First-principles data

At the PET-MAD-S 1.6 (machine-learned potential) level, tetragonal MgRh3In2 (P4/mmm) (remark: without LO-TO splitting) shows a highest optical phonon frequency at Γ of 307 1/cm.

At the DFT-PBEsol level, hexagonal Nb2ZnAl3 (P63/mmc) (remark: without LO-TO splitting) shows a highest optical phonon frequency at Γ of 539 1/cm.

According to MACE-MPA-0 (machine-learned potential), tetragonal Cu2CoBr4 (I-42m) (remark: without LO-TO splitting) has a highest optical phonon frequency at Γ of 201 1/cm.

At the DFT-PBEsol level, Pd2Ni3GeSi3 (Amm2) (remark: without LO-TO splitting) shows a highest optical phonon frequency at Γ of 369 1/cm.

According to vdW-DF-C09, trigonal SrLa2 (P-3m1) (remark: without LO-TO splitting) has a highest optical phonon frequency at Γ of 103 1/cm.

At the DFT-PBEsol level, Ta2NiGe (P21/m) (remark: without LO-TO splitting) shows a highest optical phonon frequency at Γ of 316 1/cm.

According to PET-OMat-S (machine-learned potential), monoclinic Hf2NiGeSi (C2/m) (remark: without LO-TO splitting) has a highest optical phonon frequency at Γ of 412 1/cm.

According to PET-OMAD-S (machine-learned potential), monoclinic Sr3In4Ge2 (C2/m) (remark: without LO-TO splitting) has a highest optical phonon frequency at Γ of 175 1/cm.

At the SevenNet-l3i5 (machine-learned potential) level, monoclinic InBiS2 (C2/m) (remark: without LO-TO splitting) shows a highest optical phonon frequency at Γ of 343 1/cm.

According to PET-MAD-S 1.6 (machine-learned potential), monoclinic Sr2Ag2In (C2/c) (remark: without LO-TO splitting) has a highest optical phonon frequency at Γ of 130 1/cm.

At the DFT-PBEsol level, hexagonal SrAuP (P-6m2) (remark: without LO-TO splitting) shows a highest optical phonon frequency at Γ of 238 1/cm.

At the MACE-MPA-0 (machine-learned potential) level, orthorhombic Ni3CuAl2 (Cmmm) (remark: without LO-TO splitting) shows a highest optical phonon frequency at Γ of 318 1/cm.

At the MACE-MPA-0 (machine-learned potential) level, orthorhombic HfCo6Zn5 (Cmmm) (remark: without LO-TO splitting) shows a highest optical phonon frequency at Γ of 254 1/cm.

According to PET-OMat-S (machine-learned potential), orthorhombic SrY2Te4 (Cmcm) (remark: without LO-TO splitting) has a highest optical phonon frequency at Γ of 178 1/cm.

At the EAM (force field) level, TiTaW4 (Cmmm) (remark: without LO-TO splitting) shows a highest optical phonon frequency at Γ of 273 1/cm.

At the DFT-r2SCAN level, rhombohedral Mn3Ge2 (R-3m) (remark: doubtful; without LO-TO splitting) shows a highest optical phonon frequency at Γ of 333 1/cm.

According to PET-OMAD-S+D3(BJ) (machine-learned potential), monoclinic ordered Cs0.2K0.8H (C2/m) (remark: without LO-TO splitting) has a highest optical phonon frequency at Γ of 803 1/cm.

According to DFT-PBEsol, TaNb4Si3 (I4/mcm) (remark: without LO-TO splitting) has a highest optical phonon frequency at Γ of 417 1/cm.

At the PET-OMat-S (machine-learned potential) level, rhombohedral ZrTa2Ir2Ga2 (R-3m) (remark: without LO-TO splitting) shows a highest optical phonon frequency at Γ of 211 1/cm.

According to DFT-PBEsol, rhombohedral CoCuSn6 (R-3) (remark: without LO-TO splitting) has a highest optical phonon frequency at Γ of 247 1/cm.

At the DFT-PBEsol level, monoclinic V6Mo (C2/m) (remark: without LO-TO splitting) shows a highest optical phonon frequency at Γ of 270 1/cm.

According to DFT-PBEsol, monoclinic V5Mo7 (C2/m) (remark: without LO-TO splitting) has a highest optical phonon frequency at Γ of 308 1/cm.

According to PET-OMat-S (machine-learned potential), tetragonal NbNiAl2 (P4/mmm) (remark: without LO-TO splitting) has a highest optical phonon frequency at Γ of 344 1/cm.

At the DFT-PBEsol level, tetragonal Sc2IrPt (P4/mmm) (remark: without LO-TO splitting) shows a highest optical phonon frequency at Γ of 320 1/cm.

At the DFT-PBEsol level, rhombohedral LaZnPS (R-3m) (remark: without LO-TO splitting) shows a highest optical phonon frequency at Γ of 292 1/cm.

According to PET-OMAD-S (machine-learned potential), hexagonal Nb3CN2 (P-62m) (remark: without LO-TO splitting) has a highest optical phonon frequency at Γ of 606 1/cm.

At the DFT-PBEsol level, trigonal HfZr3Sb2P2 (P3m1) (remark: without LO-TO splitting) shows a highest optical phonon frequency at Γ of 387 1/cm.

At the DFT-PBEsol level, Ga5NP3As (R3m) (remark: without LO-TO splitting) shows a highest optical phonon frequency at Γ of 579 1/cm.

At the PET-MAD-S 1.6 (machine-learned potential) level, monoclinic Sc2Te (C2/m) (remark: without LO-TO splitting) shows a highest optical phonon frequency at Γ of 238 1/cm.

At the PET-OMat-S (machine-learned potential) level, orthorhombic dinickel boride (Pnma) (remark: without LO-TO splitting) shows a highest optical phonon frequency at Γ of 589 1/cm.

According to DFT-r2SCAN, Ti5NbZn6 (Immm) (remark: doubtful; without LO-TO splitting) has a highest optical phonon frequency at Γ of 264 1/cm.

At the DFT-PBEsol level, tetragonal AgSn4Sb5 (I4/mmm) (remark: without LO-TO splitting) shows a highest optical phonon frequency at Γ of 146 1/cm.